DFT results

compound, system, method, remark, result
amorphous HfO₂ film surface with an areal OH density of 6.7/nm², "reaction C3H9Si* + H2O → C3H10OSi + H* at a full inhibitor layer of chlorotrimethylsilane (bound by SiMe3Cl + H* → SiC3H9* + HCl; 2.5 per nm²), 1.19 nm² supercell, gas pressure 10 Pa", transition-state theory on optB88-vdW//r2SCAN+rVV10, r2SCAN+rVV10 missed its lab check on layers' densities and losses; one patch of a glass that a learned potential made; with estimated vibrations, "log10 of the net rate per site in s⁻¹ at 150 °C, ignoring competing reactions -13.8; log10 of the net rate per site in s⁻¹ at 250 °C, ignoring competing reactions -11.1; log10 of the net rate per site in s⁻¹ at 350 °C, ignoring competing reactions -9.3; log10 of the net rate per site in s⁻¹ at 450 °C, ignoring competing reactions -7.9"
clean (110) facet of W, "reaction C2H5O* → C2H5* + O* at a full inhibitor layer of ethanol (bound by EtOH → C2H5O* + ½ H2; 6.7 per nm²), slab cell with a surface area of 1.48 nm²", transition-state theory on r2SCAN+rVV10, this method missed its lab check on layers' densities and losses; a lower path may exist; the loss may only thin the layer; the products may lie far above their lowest places, "log10 of the net rate per site in s⁻¹ at 150 °C, ignoring competing reactions 4.7; log10 of the net rate per site in s⁻¹ at 250 °C, ignoring competing reactions 6.3; log10 of the net rate per site in s⁻¹ at 350 °C, ignoring competing reactions 7.5; log10 of the net rate per site in s⁻¹ at 450 °C, ignoring competing reactions 8.3"
amorphous TiO2 with 4.1 OH per nm², "reaction O-H* + Mo(cht)(CO)3 → O-Mo(CO)3(cht·H)* (Mo(cht)(CO)3 = tricarbonyl(cycloheptatriene)molybdenum), 1.46 nm² cell, gas at 10 Pa", transition-state theory on r2SCAN+rVV10, "this method missed its lab check on sticking probabilities; one patch of a glass that a learned potential made; the product can fall back, so it assumes a further step that takes 1 s", "log10 of the net rate per site in s⁻¹ at 150 °C, ignoring competing reactions -4.7; log10 of the net rate per site in s⁻¹ at 250 °C, ignoring competing reactions -6.7; log10 of the net rate per site in s⁻¹ at 350 °C, ignoring competing reactions -8.1; log10 of the net rate per site in s⁻¹ at 450 °C, ignoring competing reactions -9.1"
amorphous Al₂O₃ film surface with an areal OH density of 7.2/nm², "reaction C5H9O2* + H2 → tBuCOOH + H* at a full inhibitor layer of pivalic acid (bound by tBuCOOH + OH* → C5H9O2* + H2O; 3.6 per nm²), 1.11 nm² supercell, gas pressure 10 Pa", transition-state theory on ωB97M-V//r2SCAN+rVV10, r2SCAN+rVV10 missed its lab check on layers' densities and losses; a higher saddle may lie on the way; one patch of a glass that a learned potential made; the loss may only thin the layer; the slab has a lower form, "log10 of the net rate per site in s⁻¹ at 150 °C, ignoring competing reactions -18.4; log10 of the net rate per site in s⁻¹ at 250 °C, ignoring competing reactions -13.3; log10 of the net rate per site in s⁻¹ at 350 °C, ignoring competing reactions -9.9; log10 of the net rate per site in s⁻¹ at 450 °C, ignoring competing reactions -7.5"
bare TiN(100), "reaction HfCl4 → HfCl3* + Cl* at a full inhibitor layer of butanal (bound by butanal → C4H7O* + ½ H2; 5.6 per nm²), 1.78 nm² cell, gas at 10 Pa", transition-state theory on optB88-vdW//r2SCAN+rVV10, "not checked against measurements; an unconfirmed saddle; other bonds change too; the product can fall back, so it assumes a further step that takes 1 s; with estimated vibrations", "log10 of the net rate per site in s⁻¹ at 150 °C, ignoring competing reactions 0.3; log10 of the net rate per site in s⁻¹ at 250 °C, ignoring competing reactions -2.3; log10 of the net rate per site in s⁻¹ at 350 °C, ignoring competing reactions -4.0"
"dehydrated a-SiO₂ (1.4 free OH nm⁻², strained and exposed Si)", "reaction O-H* + GeCl4 → O-GeCl3* + HCl, 1.45 nm² supercell, gas pressure 10 Pa", transition-state theory on r2SCAN+rVV10, this method missed its lab check on sticking probabilities; one patch of a glass that a learned potential made; the slab has a lower form, "log10 of the net rate per site in s⁻¹ at 150 °C, ignoring competing reactions -6.4; log10 of the net rate per site in s⁻¹ at 250 °C, ignoring competing reactions -5.3; log10 of the net rate per site in s⁻¹ at 350 °C, ignoring competing reactions -4.5; log10 of the net rate per site in s⁻¹ at 450 °C, ignoring competing reactions -3.9"
clean (100) facet of Cu, "reaction aniline → C6H6N* + H* (by C-H scission), 1.01 nm² supercell, gas pressure 10 Pa", transition-state theory on rev-vdW-DF2//r2SCAN+rVV10, this method missed its lab check on sticking probabilities; assumes that the H is carried off; with estimated vibrations, "log10 of the net rate per site in s⁻¹ at 150 °C, ignoring competing reactions -4.1; log10 of the net rate per site in s⁻¹ at 250 °C, ignoring competing reactions -3.4; log10 of the net rate per site in s⁻¹ at 350 °C, ignoring competing reactions -3.0; log10 of the net rate per site in s⁻¹ at 450 °C, ignoring competing reactions -2.6"
amorphous Si3N4 with 4.3 NH2 and 4.3 NH per nm², "reaction N-H* + Ru(EtCp)(dmpd) → N-Ru(dmpd)* + EtCpH (Ru(EtCp)(dmpd) = (2,4-dimethylpentadienyl)(ethylcyclopentadienyl)ruthenium) at a full inhibitor layer of acetic acid (bound by AcOH + NH2* → C2H3O2* + NH3; 4.3 per nm²), 1.16 nm² cell, gas at 10 Pa", transition-state theory on HSE06-D3(BJ)//r2SCAN+rVV10, not checked against measurements; a spectator ligand has slipped on or left its metal; its edge-sharing tetrahedra may be unusually reactive; one patch of a glass that a learned potential made; the slab has a lower form; with estimated vibrations, "log10 of the net rate per site in s⁻¹ at 150 °C, ignoring competing reactions -35.4; log10 of the net rate per site in s⁻¹ at 250 °C, ignoring competing reactions -29.1; log10 of the net rate per site in s⁻¹ at 350 °C, ignoring competing reactions -24.8"
clean (110) facet of Mo, "reaction RuCp2 → Ru(C5H5)* + C5H5* (RuCp2 = bis(cyclopentadienyl)ruthenium), 1.12 nm² supercell, gas pressure 10 Pa", transition-state theory on rev-vdW-DF2//r2SCAN+rVV10, "this method missed its lab check on sticking probabilities; a higher saddle may lie on the way; crowded by its periodic images; the adsorbed molecule has a nearly broken bond; the product can fall back, so it assumes a further step that takes 1 s; with estimated vibrations", "log10 of the net rate per site in s⁻¹ at 150 °C, ignoring competing reactions 0.4; log10 of the net rate per site in s⁻¹ at 250 °C, ignoring competing reactions 2.7; log10 of the net rate per site in s⁻¹ at 350 °C, ignoring competing reactions 3.2; log10 of the net rate per site in s⁻¹ at 450 °C, ignoring competing reactions 2.7"
a-WO₃ surface (4.1 OH nm⁻²) representing the native oxide of tungsten, "reaction [C4H9S]* + MoO2Cl2 → Cl* + [C4H9S]MoO2Cl at a full inhibitor layer of butanethiol (bound by BuSH + OH* → C4H9S* + H2O; 4.1 per nm²), 1.46 nm² supercell, gas pressure 10 Pa", transition-state theory on rev-vdW-DF2//r2SCAN+rVV10, "not checked against measurements; from a constrained structure, not a true saddle; one patch of a glass that a learned potential made; the separated products may be too high; with estimated vibrations", "log10 of the net rate per site in s⁻¹ at 250 °C, ignoring competing reactions -10.5; log10 of the net rate per site in s⁻¹ at 400 °C, ignoring competing reactions -8.4; log10 of the net rate per site in s⁻¹ at 550 °C, ignoring competing reactions -6.9"
clean (0001) facet of Ru, "reaction Ru(EtCp)2 → C14H17Ru* + H* (by C-H scission; Ru(EtCp)2 = bis(ethylcyclopentadienyl)ruthenium) at a full inhibitor layer of C6H6 (bound by C6H6 → C6H6*; 2.5 per nm²), less one molecule per cell,, 1.57 nm² supercell, gas pressure 10 Pa", transition-state theory on r2SCAN+rVV10, "not checked against measurements; assumes that the H is carried off; the inhibitors move aside, over an unknown barrier; with estimated vibrations", "log10 of the net rate per site in s⁻¹ at 150 °C, ignoring competing reactions 0.3; log10 of the net rate per site in s⁻¹ at 250 °C, ignoring competing reactions 0.0; log10 of the net rate per site in s⁻¹ at 350 °C, ignoring competing reactions -0.2"
amorphous MoO3 with 4.1 OH per nm² (a model of molybdenum's native oxide), "reaction [C4H9O3P]H* + MoO2Cl2 → [C4H9O3P]MoO2Cl* + HCl at a full inhibitor layer of butylphosphonic acid (bound by BuPO3H2 + OH* → PC4H10O3* + H2O; 3.4 per nm²), less one molecule per cell,, 1.46 nm² cell, gas at 10 Pa", transition-state theory on ωB97M-V//r2SCAN+rVV10, "not checked against measurements; a structure isn't fully relaxed; from a constrained structure, not a true saddle; one patch of a glass that a learned potential made; the reference layer relaxed to a lower form; with estimated vibrations", "log10 of the net rate per site in s⁻¹ at 250 °C, ignoring competing reactions -0.1; log10 of the net rate per site in s⁻¹ at 400 °C, ignoring competing reactions -0.3; log10 of the net rate per site in s⁻¹ at 550 °C, ignoring competing reactions -0.4"
Cu₂O(100) with 5.6 bridging OH/nm² (model of native copper oxide), "reaction O-H* + Ru(PhEt)(Et-chd) → O-Ru(Et-chd)(PhEt·H)* (Ru(PhEt)(Et-chd) = (1-ethyl-1,4-cyclohexadiene)(ethylbenzene)ruthenium), 1.43 nm² supercell, gas pressure 10 Pa", transition-state theory on r2SCAN+rVV10, "this method missed its lab check on sticking probabilities; a lower path may exist; crowded by its periodic images; the product can fall back, so it assumes a further step that takes 1 s; with estimated vibrations", "log10 of the net rate per site in s⁻¹ at 150 °C, ignoring competing reactions -13.1; log10 of the net rate per site in s⁻¹ at 250 °C, ignoring competing reactions -13.7; log10 of the net rate per site in s⁻¹ at 350 °C, ignoring competing reactions -14.0; log10 of the net rate per site in s⁻¹ at 450 °C, ignoring competing reactions -14.3"
amorphous Ta₂O₅ film surface with an areal OH density of 4.7/nm², "reaction O-H* + Ru(EtCp)2 → O-Ru(EtCp)* + EtCpH (Ru(EtCp)2 = bis(ethylcyclopentadienyl)ruthenium) at a full inhibitor layer of (dimethylamino)trimethylsilane (bound by SiMe3(NMe2) + H* → SiC3H9* + C2H7N; 3.9 per nm²), less one molecule per cell,, 1.27 nm² supercell, gas pressure 10 Pa", transition-state theory on ωB97M-V//r2SCAN+rVV10, not checked against measurements; crowded by its periodic images; one patch of a glass that a learned potential made; the slab has a lower form; with estimated vibrations, "log10 of the net rate per site in s⁻¹ at 150 °C, ignoring competing reactions -25.7; log10 of the net rate per site in s⁻¹ at 250 °C, ignoring competing reactions -21.2; log10 of the net rate per site in s⁻¹ at 350 °C, ignoring competing reactions -18.2"